According to DFT (r2SCAN), Sc2InN2 in P4/nmm has a cell volume per atom of 14.4 Å^3/atom.